Calculated properties

A loss peak (mostly the O-H stretch of weakly hydrogen-bonded OH bonded to Si) in the infrared difference spectrum (after less before, reacting groups only, field normal to the surface, 20 cm-1 line width) of the step O-H* + HfCp(NMe2)3 → O-Hf(NMe2)3* + CpH on hydroxylated (101) face of α-cristobalite SiO₂ with 4.9 OH nm⁻² present as single silanols (computational cell 1.6 nm² in area) was studied in r2SCAN+rVV10 (remark: not checked against measurements; the product may have lower forms), where its magnitude of the negative IR difference peak per cell, as the intensity of one line of equal height equals 17 km/mol.